{"formula": "ferroelectric LN", "sg": "#161", "case": "erbium substituting for niobium", "xc": "r2SCAN", "d_min(Er–O), q = 0 [Å]": 2.12, "displacement of Er from the lattice site in charge state 0 [Å]": 0.10, "d_min(Er–O), q = -2 [Å]": 2.13, "displacement of Er from the lattice site in charge state -2 [Å]": 0.03}